Computed values

At the r2SCAN+rVV10 level, H2/a-SiO2 with 4.1 surface OH groups per nm² (coverage 0.69 per nm², intact) (remark: one small patch, and a learned potential made the glass; the surface is metastable, as it has a lower form) shows a net QTAIM charge of the adsorbate of 0.01 e and an adsorption-induced change in vacuum level, ΔE_vac of 0.03 eV. According to rev-vdW-DF2, B adatom on Mo(110) precovered with 23.2 B atoms per nm² (1.12 nm² cell) has a net atoms-in-molecules (AIM) charge of the adsorbate of 0.04 e, a ΔΦ (after minus before adsorption) of -0.29 eV and a highest harmonic vibrational frequency of the adsorbate of 665 cm-1. According to r2SCAN+rVV10, NH2 adsorbed on Ru(0001), with a full layer of H in fcc hollows (coverage 0.99 per nm², intact) (remark: at best metastable, as a reacted form is lower in r2SCAN+rVV10; a bond of the surface opens) has a net QTAIM charge of the adsorbate of -0.31 e, a change in surface work function due to the adsorbate of -0.54 eV and a magnitude of the net Hirshfeld spin moment on the adsorbate of 0.00 μ_B. At the rev-vdW-DF2 level, Ti(NH2)I adsorbed on N/Ti-terminated TiN(100) shows a net atoms-in-molecules (AIM) charge of the adsorbate of -0.05 e, an adsorption-induced work function shift Δφ for a surface area of 1.07 nm² per adsorbate of 0.35 eV and a highest harmonic vibrational frequency of the adsorbate of 3438 cm-1. At the rev-vdW-DF2 level, CH3NC(CH2)N adsorbed on the Si-terminated NiSi2(111) surface shows a net atoms-in-molecules (AIM) charge of the adsorbate of -1.94 e, an adsorption-induced work function shift Δφ for a surface area of 1.15 nm² per adsorbate of -0.53 eV and a highest harmonic vibrational frequency of the adsorbate of 3060 cm-1. At the rev-vdW-DF2 level, CO2 adsorbed on Ir(111) with an O precoverage of 9.7 nm⁻² (1.03 nm² cell) (remark: the search may have missed a lower arrangement of the layer) shows a net atoms-in-molecules (AIM) charge of the adsorbate of -0.01 e, a ΔΦ (after minus before adsorption) of -0.05 eV and a highest harmonic vibrational frequency of the adsorbate of 2334 cm-1. At the r2SCAN+rVV10 level, HF adsorbed on β-Si3N4(0001) bearing 6.0 Si–H bonds and 6.0 NH groups per nm² (coverage 0.67 per nm², intact) shows a net QTAIM charge of the adsorbate of -0.10 e and an adsorption-induced change in vacuum level, ΔE_vac of 0.30 eV. At the r2SCAN+rVV10 level, AlMe2(OiPr) adsorbed on amorphous Al2O3 with 7.2 OH per nm² (coverage 0.90 per nm², intact) (remark: one small patch, and a learned potential made the glass; the surface is metastable, as it has a lower form; a bond of the surface opens) shows a net QTAIM charge of the adsorbate of 0.01 e and an adsorption-induced change in vacuum level, ΔE_vac of -0.13 eV. At the r2SCAN+rVV10 level, SiH2(NMe2)2 adsorbed on bare CoSi2(111), ending in a Si-Co-Si trilayer (coverage 0.91 per nm², intact) (remark: partly dissociated, with a bond stretched by over 18%) shows a net QTAIM charge of the adsorbate of -0.84 e and a change in surface work function due to the adsorbate of -1.29 eV. According to r2SCAN+rVV10, NEt3 adsorbed on hydroxylated anatase TiO2(001), with 4.7 terminal OH per nm² (coverage 0.78 per nm², intact) (remark: the real surface's reconstruction is left out; at best metastable, as a reacted form is lower in r2SCAN+rVV10) has a net QTAIM charge of the adsorbate of 0.13 e and an adsorption-induced change in vacuum level, ΔE_vac of -0.64 eV. According to rev-vdW-DF2, CHCCCHCHC_ads on rhodium (211) has a net atoms-in-molecules (AIM) charge of the adsorbate of -0.82 e, an adsorption-induced work function shift Δφ for a surface area of 1.07 nm² per adsorbate of -0.57 eV and a highest harmonic vibrational frequency of the adsorbate of 3077 cm-1. According to r2SCAN+rVV10, HfF4 adsorbed on the hydroxylated monoclinic HfO2 (-111) surface (2.3 terminal OH/nm² and 2.3 bridging OH/nm²) (coverage 0.76 per nm², intact) has a net QTAIM charge of the adsorbate of -0.12 e and an adsorption-induced change in vacuum level, ΔE_vac of 0.80 eV. According to rev-vdW-DF2, TaCp(CO)2 adsorbed on Al-terminated Al3Ta(110) (remark: some starts fell apart, so it may be short-lived) has a net atoms-in-molecules (AIM) charge of the adsorbate of -1.68 e, an adsorption-induced work function shift Δφ for a surface area of 1.86 nm² per adsorbate of -0.01 eV and a highest harmonic vibrational frequency of the adsorbate of 3161 cm-1. According to rev-vdW-DF2, HCO adsorbed on Co/Si-terminated CoSi(100) precovered with 13.7 Si per nm² (1.17 nm² cell) (remark: the surface itself rearranges) has a net atoms-in-molecules (AIM) charge of the adsorbate of -1.90 e, a ΔΦ (after minus before adsorption) of 0.01 eV and a highest harmonic vibrational frequency of the adsorbate of 2952 cm-1. According to r2SCAN+rVV10, HfCl4 adsorbed on bare cubic TaN(100), distorted (coverage 0.65 per nm², intact) (remark: the thin slab distorts; the surface is metastable, as it has a lower form) has a net QTAIM charge of the adsorbate of -0.75 e and a change in surface work function due to the adsorbate of 0.25 eV. At the rev-vdW-DF2 level, CH3CHC adsorbed on Al/Co-terminated CoAl(110) shows a net atoms-in-molecules (AIM) charge of the adsorbate of -0.83 e, an adsorption-induced work function shift Δφ for a surface area of 0.91 nm² per adsorbate of -0.51 eV and a highest harmonic vibrational frequency of the adsorbate of 3004 cm-1. According to rev-vdW-DF2, atomic carbon on the aluminum/scandium-terminated Al3Sc(111) surface precovered with nitrogen at 14.6 atoms/nm² (1.16 nm² cell) (remark: the surface itself rearranges; the layer rearranges into a higher form than its reference, and a lower one may exist; the layer has a lower arrangement that the search missed; may include a further rebuilding of the surface) has a net atoms-in-molecules (AIM) charge of the adsorbate of -2.60 e, a ΔΦ (after minus before adsorption) of -0.02 eV and a highest harmonic vibrational frequency of the adsorbate of 622 cm-1. At the rev-vdW-DF2 level, CHCHCC adsorbed on the (131) surface of C54-phase TiSi2 with mixed Si/Ti termination (lattice parameters a < b < c) shows a net atoms-in-molecules (AIM) charge of the adsorbate of -2.93 e, an adsorption-induced work function shift Δφ for a surface area of 1.11 nm² per adsorbate of 0.08 eV and a highest harmonic vibrational frequency of the adsorbate of 3057 cm-1. At the rev-vdW-DF2 level, Al(N(CH3)2)3F adsorbed on the Al-terminated γ-TiAl(110) surface shows a net atoms-in-molecules (AIM) charge of the adsorbate of -1.15 e, an adsorption-induced work function shift Δφ for a surface area of 1.83 nm² per adsorbate of -0.42 eV and a highest harmonic vibrational frequency of the adsorbate of 3067 cm-1. According to rev-vdW-DF2, Al(N(CH3)2)(Me-amd) adsorbed on Al/Ir-terminated IrAl(110) (Me-amd: N,N'-dimethylacetamidinate) has a net atoms-in-molecules (AIM) charge of the adsorbate of 0.56 e, an adsorption-induced work function shift Δφ for a surface area of 1.79 nm² per adsorbate of -1.03 eV and a highest harmonic vibrational frequency of the adsorbate of 3055 cm-1. At the r2SCAN+rVV10 level, WCl5 at the OH-terminated 4H-SiC(0001) surface, one OH per topmost Si (coverage 1.02 per nm², intact) (remark: an idealized termination) shows a net QTAIM charge of the adsorbate of 0.01 e, an adsorption-induced change in vacuum level, ΔE_vac of 0.12 eV and a magnitude of the net Hirshfeld spin moment on the adsorbate of 1.00 μ_B. According to r2SCAN+rVV10, 3-hexyne adsorbed on W(110), with half a layer of O in threefold hollows (2×1) (coverage 0.88 per nm², intact) (remark: a bond of the surface opens) has a net QTAIM charge of the adsorbate of -0.99 e and a change in surface work function due to the adsorbate of -0.62 eV. According to rev-vdW-DF2, SiCl2F adsorbed on the Si-terminated NbSi2(10-12) surface has a net atoms-in-molecules (AIM) charge of the adsorbate of -0.54 e, an adsorption-induced work function shift Δφ for a surface area of 1.53 nm² per adsorbate of 0.34 eV and a highest harmonic vibrational frequency of the adsorbate of 799 cm-1. At the r2SCAN+rVV10 level, RuCp2 adsorbed on GaN(0001), with OH on three in four of the top Ga atoms and H2O on the rest (coverage 0.95 per nm², intact) (remark: the slab has an unscreened polarization field; the surface is metastable, as it has a lower form) shows a net QTAIM charge of the adsorbate of 0.01 e and an adsorption-induced change in vacuum level, ΔE_vac of -0.13 eV.